Computed values

MACE-MPA-0 (machine-learned potential) predicts that Mg3Sc2Co2 (C2/m) (remark: without LO-TO splitting) has a highest Γ-point phonon frequency of 269 cm^-1.

r2SCAN meta-GGA predicts that Cl3HfK (P63/mmc, No. 194) has an enthalpy of formation of -1.74 eV/atom.

r2SCAN meta-GGA gives MgHg2Be2Te5 (R3m) (at 2 GPa) a relative volume change of -4.039 %.

DFT (PBEsol) predicts that HgTe3Zn2 (P1, No. 1) (-2.4% uniaxial strain parallel to [001]) has a ΔE vs. the undeformed cell of 2.864 meV atom⁻¹ and a uniaxial stress (+ tensile, − compressive) of -1.420 GPa.

r2SCAN meta-GGA predicts that Cd2Hg4S3Se3 (P3m1, No. 156) ((0001) biaxial strain, ε = +1.2%) has a calculated electronic band gap of 0.00 eV.

HSE06 hybrid DFT gives Ag2BaMnS4 (I222, No. 23) a density of states within about 0.2 eV of the Fermi energy of 0.206 states/eV per atom, a spin polarization P close to the Fermi level of 68.01 % and a maximum site-projected spin moment of 3.600 Bohr magnetons.

WC predicts that LaNbO6Ti (P-31c, No. 163) (remark: doubtful) has a hole effective mass (harmonic mean over directions) of 0.935 mₑ.

r2SCAN meta-GGA gives Bi2CaO6Zr (R3, No. 146) an enthalpy of formation of -2.43 eV/atom.

r²SCAN+D3(BJ) predicts that HfS3Se3Zr2 (Cm, No. 8) ((001) biaxial strain, ε = +0.8%) has a lattice parameter a of 19.43 angstrom, a length of lattice vector b of 3.745 angstrom, a lattice parameter c of 5.995 angstrom, a mass density of 5.282 g/cm³, an average nearest-neighbor distance of 2.594 angstrom and a shortest Zr–neighbor distance in the first coordination shell of 2.565 angstrom.

PBEsol+DMFT predicts that ZrNbPt12Sb2 (I4/mmm) has a calculated electronic band gap of 0.00 eV.

HSE06 hybrid DFT predicts that Zr2CoNi3Ge3 (Amm2) (+2% biaxial strain in the (001) plane) has a volume per atom of 14.4 Å³/atom.

r2SCAN meta-GGA predicts that Cu2ZnVS4 (I-4) has an enthalpy of formation of -0.74 eV/atom.